Simulation summary

Task: estimate the r²SCAN+D4 result for Ca₃SrSi₈ [C222] (-1.2% uniaxial strain along [010]).
Answer: calculated band gap 0.0 eV

Task: estimate the DFT (PBEsol) result for a two-dimensional crystal of NbSSe (+2% biaxial strain in its plane).
Answer: calculated band gap 0.0 eV

Task: estimate the DFT (PBE) result for ZnCdSeTe [Pm] (+2% biaxial strain in the (001) plane).
Answer: calculated band gap 0.5 eV

Q: What does HSE06@PBE give for Si₂GeSn [P4̄m2] (-1% uniaxial strain along [001])?
A: The calculated band gap is 0.7 eV.